compound	space group	system	method	remark	result
cubic CaSiO3 perovskite	-	Ir replacing Ca (IrCa), substitution level 1/7	LDA	-	total spin magnetic moment of the cell 3 μB; maximum atom-resolved spin moment 2.227 μB
chalcopyrite CuAlS2	-	Sn replacing Cu (SnCu), substitution level 1/10	optB86b-vdW	doubtful: the moment doesn't fit the electron count, so bands are partly filled on this k-mesh	total spin magnetic moment of the cell 0.848 μB; maximum atom-resolved spin moment 0.230 μB
In3NP2	P3m1	neutral N vacancy (site 2 of 2), 36-atom cell	mBEEF	-	total spin magnetic moment of the cell 1 μB; maximum atom-resolved spin moment 0.096 μB
Cd7Se5Te2	R3m	In substituting for Cd (site 7 of 7), 1 in 21	PBEsol	doubtful	total spin magnetic moment of the cell 0.323 μB; maximum atom-resolved spin moment 0.060 μB
ReO3-type WO3	-	Re replacing W (ReW), substitution level 1/8	r²SCAN	doubtful	total spin magnetic moment of the cell 0.333 μB; maximum atom-resolved spin moment 0.062 μB
Fe2PtAl3	P4/mmm, #123	neutral Al vacancy (VAl) (14-fold site), 24 atoms per supercell	LDA	doubtful	total spin magnetic moment of the cell 5.765 μB
Cs2GeSe3	C2/m	I substituting for Se (site 1 of 3), 1 in 18	PBEsol	-	total spin magnetic moment of the cell 0.997 μB; maximum atom-resolved spin moment 0.110 μB
Ba2La2ZnW2O12	R-3	neutral La vacancy, 38-atom cell	r2SCAN+D3(BJ)	-	total spin magnetic moment of the cell 3 μB; maximum atom-resolved spin moment 0.758 μB
KLiCu2Cl4	I222, #23	neutral Cl vacancy (VCl), 32 atoms per supercell	MS1	-	total spin magnetic moment of the cell 0.999 μB
ZnN6	C2, #5	Si replacing N (SiN) (site 6 of 8), substitution level 1/48	r²SCAN	-	total spin magnetic moment of the cell 1 μB; maximum atom-resolved spin moment 0.260 μB
Na2Li2RuO4	C2/m	Mg substituting for Li, 1 in 6	PBEsol	not the ground state	total spin magnetic moment of the cell 5 μB; maximum atom-resolved spin moment 1.013 μB
gamma-Ni2SiO4	-	Ti replacing Si (TiSi), substitution level 1/4	r2SCAN+rVV10	-	total spin magnetic moment of the cell 16 μB; maximum atom-resolved spin moment 1.643 μB
K2HN3C3O3	Cmcm, #63	neutral H self-interstitial (H_{i}), 24 atoms per supercell	PBEsol+D3	-	total spin magnetic moment of the cell 1 μB; maximum atom-resolved spin moment 0.374 μB
Ba2AgSbO6	I4/m, #87	neutral Sb vacancy (VSb), 50 atoms per supercell	PBEsol	-	total spin magnetic moment of the cell 3 μB; maximum atom-resolved spin moment 0.375 μB
Cu3Nb2O8	P-1	As substituting for Nb, 1 in 4	N12-SX	not the ground state	total spin magnetic moment of the cell 5.995 μB; maximum atom-resolved spin moment 0.746 μB
NbSeI3	C2/c, #15	P replacing Se (PSe), substitution level 1/8	r2SCAN+D3(BJ)	-	total spin magnetic moment of the cell 1 μB; maximum atom-resolved spin moment 0.343 μB
FeV2O4	Fd-3m, #227	Au replacing Fe (Au_{Fe}), substitution level 1/4	HSE06	-	total spin magnetic moment of the cell 3 μB; maximum atom-resolved spin moment 4.030 μB
wurtzite ZnO	P63mc, #186	Rh replacing Zn (RhZn), substitution level 1/18	r²SCAN	-	total spin magnetic moment of the cell 3.001 μB; maximum atom-resolved spin moment 2.170 μB
SnGe4Si7	P3m1	neutral Si vacancy (site 2 of 7), 36-atom cell	PBEsol	doubtful	total spin magnetic moment of the cell 0.375 μB; maximum atom-resolved spin moment 0.056 μB
HfSiO4	I41/amd, #141	Fe replacing Si (FeSi), substitution level 1/8	PBEsol	-	total spin magnetic moment of the cell 4 μB; maximum atom-resolved spin moment 2.804 μB
LiNbO3-type LiTaO3	-	Rh replacing Li (RhLi), substitution level 1/8	PBEsol	-	total spin magnetic moment of the cell 2 μB; maximum atom-resolved spin moment 1.354 μB
Ba2NH	P-3m1, #164	C replacing N (CN), substitution level 1/9	r²SCAN	-	total spin magnetic moment of the cell 0.999 μB
ilmenite-type ZnSiO3	-	In replacing Si (InSi), substitution level 1/8	PBEsol	-	total spin magnetic moment of the cell 0.999 μB; maximum atom-resolved spin moment 0.090 μB
KNaSn2Cl6	R3	neutral K-on-Sn antisite (6-fold site), 30-atom cell	r²SCAN	doubtful: the moment doesn't fit the electron count, so bands are partly filled on this k-mesh	total spin magnetic moment of the cell 0.778 μB; maximum atom-resolved spin moment 0.226 μB